DFT results

At the DFT (r2SCAN) level, the (001) facet of GaPd5As in P4/mmm, #123 (terminated by half a plane of As, with 2 Pd beneath) shows a surface energy of 1.53 J/m². According to r2SCAN+rVV10, the (001) facet of AlOCl in Pmmn, #59 (Cl-terminated, with Al beneath) has a surface energy of 0.12 J/m². At the r2SCAN+rVV10 level, the (20-1) surface of Ba3Mg2As4 in C2/m (ending in half a plane of Ba over As) shows a surface energy of 0.63 J/m². According to DFT (r2SCAN), the (100) facet of PtCuPSe2 in Cmc21, #36 (PtCuPSe2-terminated, with PtCuPSe2 beneath) has a surface energy of 0.88 J/m². According to DFT (r2SCAN), the (0001) facet of SnInCo3S2 in R-3m, #166 (terminated by half a plane of In, with S beneath) has a surface energy of 0.92 J/m². At the r2SCAN+U level, the (110) facet of CoSO4 in Pnma, #62 (O-terminated, with O beneath) shows a surface energy of 0.59 J/m². At the DFT (r2SCAN) level, the (001) facet of Al2Ru in Fddd, #70 (Al2Ru-terminated, with Al2Ru beneath) shows a surface energy of 2.07 J/m². According to DFT (r2SCAN), the (001) facet of Ru2GdGe2 in I4/mmm, #139 (terminated by half a plane of Gd, with Ge beneath) has a surface energy of 1.24 J/m².